InGaN (In fraction 0.883) (space group P6<sub>3</sub>mc), chemically disordered alloy / HSE06 / calculated energy gap: 0.87 eV
C14 HfAl<sub>2</sub> (space group P6<sub>3</sub>/mmc) / r2SCAN / N(E<sub>F</sub>) including spin-orbit coupling: 0.28 per eV per atom / cohesive energy E<sub>c</sub> including the spin-orbit interaction: 4.92 eV atom⁻¹
rhombohedral Ga<sub>7</sub>Se<sub>10</sub> (space group R32), Se-site Br (Br<sub>Se</sub>), on the 9d position, fractional coordinates 0.59, 0, 0 / HSE06 (remark: further charges may be stable) / (+/-) level relative to the valence band maximum: 1.92 eV / (+/-) level's depth below the conduction band minimum: 0.64 eV
aluminum arsenide (AlAs), Ru hopping between interstitial positions, q = 0, unpaired electrons: 2 / RPA+ on HSE06's orbitals / barrier to long-range migration in 3D: 1.42 eV
orthorhombic TiNbSn (space group Cmcm), (001) surface plane, terminated by TiNbSn over TiNbSn / r2SCAN / out-of-plane displacement of outer titanium atoms (positive away from the slab centre): -0.10 Å / out-of-plane displacement of outer niobium atoms (positive away from the slab centre): -0.14 Å / out-of-plane displacement of outer tin atoms (positive away from the slab centre): 0.17 Å
zinc-blende GaP (space group F-43m), interstitial H next to interstitial H / HSE06 / E<sub>bind</sub> (energy released on pairing) for p-type limit, E<sub>F</sub> = E<sub>v</sub>: -0.32 eV / E<sub>bind</sub> (energy released on pairing) for E<sub>F</sub> = E<sub>v</sub> + E<sub>g</sub>/2: 1.92 eV / E<sub>bind</sub> (energy released on pairing) for n-type limit, E<sub>F</sub> = E<sub>c</sub>: 0.37 eV / E<sub>bind</sub> (energy released on pairing) for neutral pair from neutral constituents: 2.93 eV
tetragonal tantalum borate (TaBO<sub>4</sub>) (space group I4<sub>1</sub>/amd), neutral Ta vacancy (V<sub>Ta</sub>), tantalum chemical potential at its upper limit / r2SCAN / unrelaxed defect formation energy: 20.95 eV / change in net magnetisation: 1 μB
Rb2WBr6 (space group C2/m), (110) surface, ending in RbBr3 over W, from the bulk band edges / r2SCAN+U+rVV10 / electron affinity: 4.59 eV
Mg6ZrO8 (space group Fm-3m), Mg on Zr's site, in the growth that favours it most / r2SCAN with HSE06 band edges (remark: further charges may be stable; The perfect crystal gains by a distortion that a defect or a carrier set off in another calculation, so it is probably unstable at 0 K, and these numbers are for the undistorted form) / formation energy (E<sub>F</sub> = E<sub>g</sub>/2): -0.89 eV
monoclinic ordered Hf<sub>0.5</sub>Zr<sub>0.5</sub>O<sub>2</sub> (space group Pc), Hf-site Ta neighboring Hf-site Si (Ta<sub>Hf</sub>–Si<sub>Hf</sub>), ordered mixed crystal / HSE06 (remark: some electrons of Si_Hf–Ta_Hf(-4) may be the host's own; Si_Hf–Ta_Hf(-4) may not be converged; shallow levels aren't counted) / lowest stable q: -4 e
MgS (space group F-43m), Mg vacancy, in the growth that favours it most / r2SCAN with HSE06 band edges / formation energy (E<sub>F</sub> = E<sub>g</sub>/2): 2.08 eV
sphalerite (zinc(II) sulfide), H interstitial neighboring a S vacancy (H<sub>i</sub>–V<sub>S</sub>) / r2SCAN / (3+/+) level relative to the valence band maximum: -0.24 eV / (+/-) level relative to the valence band maximum: 2.00 eV